Computed values

IOY [R-3m], +2.4% biaxial strain in the (0001) plane; rev-vdW-DF2; me*: 1.29 m0